Q: What does B3LYP-D4/C-PCM give for the cleavage of the Si–N bond of the silicon nitride cluster model Si(OH)3-NH2 by H3PO4 in aqueous solution (4 further explicit waters, etchant at 1 mol/L, associative path) (remark: this method missed its lab check; ωB97M-V's Si-N barriers are far below those from measured etch rates)?
A: The ΔG at 25 °C from the lower to the upper of the two points defining the ωB97M-V barrier is 14.6 kJ/mol.

Q: What does B3LYP-D4/C-PCM give for aqueous-phase hydrolysis of the Si–O linkage in Si(OSiH3)2(CH3)-OSiH3, a cluster mimicking a low-dielectric-constant organosilicate, with the assistance of H2SO4 (3 further explicit waters, etchant at 1 mol/L, its parts already together, associative path) (remark: this method missed its lab check)?
A: The ΔG at 25 °C from the lower to the upper of the two points defining the ωB97M-V barrier is 85.3 kJ/mol.

Task: estimate the B3LYP-D4/C-PCM result for the aqueous cleavage of the Si-C bond of Si(OSiH3)3-CH3 (a cluster model of a low-k organosilicate) by acid hydrolysis with H3O⁺ (3 further explicit waters, etchant at 1 mol/L, direct path with no adduct) (remark: this method missed its lab check; probably too high, as the hydronium must stay beside the bond).
Answer: ΔG at 25 °C from the lower to the upper of the two points defining the ωB97M-V barrier 201.0 kJ/mol

Q: What does B3LYP-D4/C-PCM give for the aqueous cleavage of the Si-Si bond of Si(OSiH3)(SiH3)(OH)-SiH3 (a cluster model of silicon with oxygen) by OH⁻ (3 further explicit waters, etchant at 1 mol/L, associative path) (remark: this method missed its lab check)?
A: The ΔG at 25 °C from the lower to the upper of the two points defining the ωB97M-V barrier is 57.9 kJ/mol.

Task: estimate the B3LYP-D4/C-PCM result for the aqueous cleavage of the Si-Si bond of Si(SiH3)3-SiH3 (a cluster model of silicon) by OH⁻ (3 further explicit waters, etchant at 1 mol/L, direct path with no adduct) (remark: this method missed its lab check).
Answer: ΔG at 25 °C from the lower to the upper of the two points defining the ωB97M-V barrier 84.5 kJ/mol

Task: estimate the B3LYP-D4/C-PCM result for the aqueous cleavage of the Si-N bond of Si(NHSiH3)2F-NHSiH3 (a cluster model of silicon nitride) by NH3 (3 further explicit waters, etchant at 1 mol/L, associative path) (remark: this method missed its lab check; ωB97M-V's Si-N barriers are far below those from measured etch rates).
Answer: ΔG at 25 °C from the lower to the upper of the two points defining the ωB97M-V barrier 96.0 kJ/mol

Q: What does B3LYP-D4/C-PCM give for the aqueous cleavage of the Al-O bond of Al(OH)2(H2O)-OAl(OH)2(H2O) (a cluster model of Al2O3) by oxalic acid (3 further explicit waters, etchant at 1 mol/L, a path on which the metal first binds the new group) (remark: this method missed its lab check; the metal has fewer neighbors than in many solids, so may react far more easily than its film; the metal may hold too few waters; ωB97M-V's barriers on metals are below measured ones; forms with a further bridge, which can be much lower, were left out)?
A: The ΔG at 25 °C from the lower to the upper of the two points defining the ωB97M-V barrier is 74.5 kJ/mol.

Q: What does B3LYP-D4/C-PCM give for Ge–Ge scission by HF in aqueous media (germanium modeled as the Ge(GeH3)2(OH)–GeH3 cluster) (3 further explicit waters, etchant at 1 mol/L, direct path with no adduct) (remark: this method missed its lab check; ωB97M-V's barriers for Ge and SiGe are far above those from measured etch rates)?
A: The ΔG at 25 °C from the lower to the upper of the two points defining the ωB97M-V barrier is 142.0 kJ/mol.

Task: estimate the B3LYP-D4/C-PCM result for the breaking of the Hf-O bond in a cluster model of HfO2, Hf(OH)3-OHf(OH)3, on reaction with NH3 in the aqueous phase (3 further explicit waters, etchant at 1 mol/L, a path on which the metal first binds the new group) (remark: this method missed its lab check; the metal has fewer neighbors than in many solids, so may react far more easily than its film; the metal may hold too few waters; ωB97M-V's barriers on metals are below measured ones; forms with a further bridge, which can be much lower, were left out).
Answer: ΔG at 25 °C from the lower to the upper of the two points defining the ωB97M-V barrier 56.6 kJ/mol

Q: What does B3LYP-D4/C-PCM give for the reaction of H3O⁺(aq) with the SiCN model cluster Si(NH2)3-NHSi(CH3)3 that hydrolyzes the Si–N bond (3 further explicit waters, etchant at 1 mol/L, associative path) (remark: this method missed its lab check; probably overstates the barrier, as another protonated group would leave first; ωB97M-V's Si-N barriers are far below those from measured etch rates)?
A: The ΔG at 25 °C from the lower to the upper of the two points defining the ωB97M-V barrier is 48.6 kJ/mol.

Q: What does B3LYP-D4/C-PCM give for Y–O bond cleavage in Y(OH)F(H2O)-OY(OH)2(H2O) (a cluster model of Y2O3) by OH⁻ in aqueous solution (3 further explicit waters, etchant at 1 mol/L, hydrolysis) (remark: this method missed its lab check; the metal has fewer neighbors than in many solids, so may react far more easily than its film; the metal may hold too few waters; ωB97M-V's barriers on metals are below measured ones; forms with a further bridge, which can be much lower, were left out)?
A: The ΔG at 25 °C from the lower to the upper of the two points defining the ωB97M-V barrier is 34.2 kJ/mol.

Q: What does B3LYP-D4/C-PCM give for H2O2-mediated Zr–O bond scission in the ZrO2 model cluster ZrF3-OZr(OH)3 in water without cleavage of the etchant's O–O bond (3 further explicit waters, etchant at 1 mol/L, a path on which the metal first binds the new group) (remark: this method missed its lab check; the metal has fewer neighbors than in many solids, so may react far more easily than its film; the metal may hold too few waters; ωB97M-V's barriers on metals are below measured ones; forms with a further bridge, which can be much lower, were left out)?
A: The ΔG at 25 °C from the lower to the upper of the two points defining the ωB97M-V barrier is 47.3 kJ/mol.

Task: estimate the B3LYP-D4/C-PCM result for the attack of aqueous F⁻ that breaks the Ge–Ge bond of the SiGe cluster model Ge(GeH3)(SiH3)(OH)-GeH3 (3 further explicit waters, etchant at 1 mol/L, direct path with no adduct) (remark: this method missed its lab check; ωB97M-V's barriers for Ge and SiGe are far above those from measured etch rates).
Answer: ΔG at 25 °C from the lower to the upper of the two points defining the ωB97M-V barrier 135.8 kJ/mol

Task: estimate the B3LYP-D4/C-PCM result for H3O⁺-promoted hydrolysis of the Si–O bond in the Al silicate model cluster Si(OH)3-OAl(OH)2(H2O) in water (3 further explicit waters, etchant at 1 mol/L, associative path) (remark: this method missed its lab check; the metal has fewer neighbors than in many solids, so may react far more easily than its film; the metal may hold too few waters; forms with a further bridge, which can be much lower, were left out).
Answer: ΔG at 25 °C from the lower to the upper of the two points defining the ωB97M-V barrier 99.7 kJ/mol

Task: estimate the B3LYP-D4/C-PCM result for Si–Ge oxidation by HOCl(aq) in SiGe modeled as the Si(GeH3)(OH)2-GeH3 cluster (3 further explicit waters, etchant at 1 mol/L, multistep oxidation) (remark: this method missed its lab check; ωB97M-V's barriers for Ge and SiGe are far above those from measured etch rates).
Answer: ΔG at 25 °C from the lower to the upper of the two points defining the ωB97M-V barrier 68.5 kJ/mol

Q: What does B3LYP-D4/C-PCM give for the aqueous oxidation of the Si-Si bond of Si(OSiH3)2(SiH3)-SiH3 (a cluster model of silicon under its native oxide) by peracetic acid (3 further explicit waters, etchant at 1 mol/L, multistep oxidation) (remark: this method missed its lab check)?
A: The ΔG at 25 °C from the lower to the upper of the two points defining the ωB97M-V barrier is 78.3 kJ/mol.

Task: estimate the B3LYP-D4/C-PCM result for the cleavage of the Si–N bond of the silicon nitride cluster model Si(NH2)3-NHSi(NH2)3 by H3PO4 in aqueous solution (3 further explicit waters, etchant at 1 mol/L, associative path) (remark: this method missed its lab check; probably overstates the barrier, as another protonated group would leave first; ωB97M-V's Si-N barriers are far below those from measured etch rates).
Answer: ΔG at 25 °C from the lower to the upper of the two points defining the ωB97M-V barrier 24.9 kJ/mol

Task: estimate the B3LYP-D4/C-PCM result for oxidation by aqueous H2O2 of the Ge–H bond in SiGe modeled as a Ge(SiH3)2(OH)–H cluster (3 further explicit waters, etchant at 1 mol/L, one-step oxidation) (remark: this method missed its lab check; B3LYP-D4 and ωB97M-V disagree, so the saddle may be misplaced; ωB97M-V's barriers for Ge and SiGe are far above those from measured etch rates).
Answer: ΔG at 25 °C from the lower to the upper of the two points defining the ωB97M-V barrier 109.2 kJ/mol

Q: What does B3LYP-D4/C-PCM give for the aqueous SiF3-OSiF3 + HF + H3O⁺ reaction (Si–O cleavage, SiO2 cluster model) (3 further explicit waters, etchant at 1 mol/L, its parts already together, associative path) (remark: this method missed its lab check; rough, as its top isn't a saddle)?
A: The ΔG at 25 °C from the lower to the upper of the two points defining the ωB97M-V barrier is 25.4 kJ/mol.

Q: What does B3LYP-D4/C-PCM give for the oxidation of the Ge-Si bond in the SiGe cluster model GeH(SiH3)2-SiH3 by aqueous peracetic acid (3 further explicit waters, etchant at 1 mol/L, one-step oxidation) (remark: this method missed its lab check; ωB97M-V's barriers for Ge and SiGe are far above those from measured etch rates)?
A: The ΔG at 25 °C from the lower to the upper of the two points defining the ωB97M-V barrier is 103.6 kJ/mol.

Task: estimate the B3LYP-D4/C-PCM result for the aqueous cleavage of the In-O bond of InF2(H2O)-OIn(OH)2(H2O) (a cluster model of In2O3) by water (3 further explicit waters, in pure water, hydrolysis) (remark: this method missed its lab check; the metal has fewer neighbors than in many solids, so may react far more easily than its film; the metal may hold too few waters; ωB97M-V's barriers on metals are below measured ones; forms with a further bridge, which can be much lower, were left out).
Answer: ΔG at 25 °C from the lower to the upper of the two points defining the ωB97M-V barrier 45.5 kJ/mol

Q: What does B3LYP-D4/C-PCM give for the aqueous cleavage of the Si-Cl bond of Si(OH)3-Cl by HF (3 further explicit waters, etchant at 1 mol/L, direct path with no adduct) (remark: this method missed its lab check)?
A: The ΔG at 25 °C from the lower to the upper of the two points defining the ωB97M-V barrier is 50.4 kJ/mol.

Q: What does B3LYP-D4/C-PCM give for the aqueous Sc(OH)2(H2O)-NHSc(OH)2(H2O) + HF + H3O⁺ reaction (Sc–N cleavage, ScN cluster model) (3 further explicit waters, etchant at 1 mol/L, its parts already together, a path on which the metal first binds the new group) (remark: this method missed its lab check; rough, as its top isn't a saddle; the metal has fewer neighbors than in many solids, so may react far more easily than its film; the metal may hold too few waters; ωB97M-V's barriers on metals are below measured ones; forms with a further bridge, which can be much lower, were left out)?
A: The ΔG at 25 °C from the lower to the upper of the two points defining the ωB97M-V barrier is 62.8 kJ/mol.

Task: estimate the B3LYP-D4/C-PCM result for the aqueous oxidation of the Si-C bond of Si(OSiH3)3-CH3 (a cluster model of a low-k organosilicate) by peracetic acid (3 further explicit waters, etchant at 1 mol/L, multistep oxidation) (remark: this method missed its lab check).
Answer: ΔG at 25 °C from the lower to the upper of the two points defining the ωB97M-V barrier 146.6 kJ/mol

Task: estimate the B3LYP-D4/C-PCM result for the aqueous cleavage of the Ge-Ge bond of Ge(OGeH3)3-GeH3 (a cluster model of germanium under its native oxide) by OH⁻ (3 further explicit waters, etchant at 1 mol/L, associative path) (remark: this method missed its lab check; ωB97M-V's barriers for Ge and SiGe are far above those from measured etch rates).
Answer: ΔG at 25 °C from the lower to the upper of the two points defining the ωB97M-V barrier 84.1 kJ/mol

Task: estimate the B3LYP-D4/C-PCM result for Ga–P bond cleavage in GaCl2(H2O)-PH2 (a cluster model of GaP) by OH⁻ in aqueous solution (3 further explicit waters, etchant at 1 mol/L, hydrolysis) (remark: this method missed its lab check; the metal has fewer neighbors than in many solids, so may react far more easily than its film; the metal may hold too few waters; ωB97M-V's barriers on metals are below measured ones).
Answer: ΔG at 25 °C from the lower to the upper of the two points defining the ωB97M-V barrier 118.7 kJ/mol

Task: estimate the B3LYP-D4/C-PCM result for Si–N bond cleavage by aqueous H2F3⁻ in the silicon nitride cluster model Si(OH)3-NH2 (3 further explicit waters, etchant at 1 mol/L, associative path) (remark: this method missed its lab check; ωB97M-V's Si-N barriers are far below those from measured etch rates).
Answer: ΔG at 25 °C from the lower to the upper of the two points defining the ωB97M-V barrier 31.4 kJ/mol

Task: estimate the B3LYP-D4/C-PCM result for the aqueous cleavage of the Si-F bond of Si(OSiH3)3-F (a cluster model of fluorinated SiO2) by acid hydrolysis with H3O⁺ (3 further explicit waters, etchant at 1 mol/L, associative path) (remark: this method missed its lab check; probably too high, as the hydronium must stay beside the bond).
Answer: ΔG at 25 °C from the lower to the upper of the two points defining the ωB97M-V barrier 111.8 kJ/mol

Q: What does B3LYP-D4/C-PCM give for the aqueous cleavage of the Si-H bond of Si(GeH3)3-H (a cluster model of SiGe) by water (3 further explicit waters, in pure water, associative path) (remark: this method missed its lab check)?
A: The ΔG at 25 °C from the lower to the upper of the two points defining the ωB97M-V barrier is 152.5 kJ/mol.

Task: estimate the B3LYP-D4/C-PCM result for the aqueous cleavage of the Si-O bond of SiF3-OPO(OH)2 (a cluster model of phosphosilicate glass) by water (helped by H3PO4) (3 further explicit waters, etchant at 1 mol/L, associative path) (remark: this method missed its lab check).
Answer: ΔG at 25 °C from the lower to the upper of the two points defining the ωB97M-V barrier 22.5 kJ/mol

Q: What does B3LYP-D4/C-PCM give for Si–O bond rupture in the Si(NH2)(OH)2-OSiH3 cluster model of silicon oxynitride on reaction with H2O in aqueous medium (3 further explicit waters, in pure water, associative path) (remark: this method missed its lab check; probably overstates the barrier, as another protonated group would leave first)?
A: The ΔG at 25 °C from the lower to the upper of the two points defining the ωB97M-V barrier is 55.0 kJ/mol.

Task: estimate the B3LYP-D4/C-PCM result for the aqueous cleavage of the Si-Ge bond of Si(SiH3)2(OH)-GeH3 (a cluster model of SiGe) by water (3 further explicit waters, in pure water, direct path with no adduct) (remark: this method missed its lab check; ωB97M-V's barriers for Ge and SiGe are far above those from measured etch rates).
Answer: ΔG at 25 °C from the lower to the upper of the two points defining the ωB97M-V barrier 76.2 kJ/mol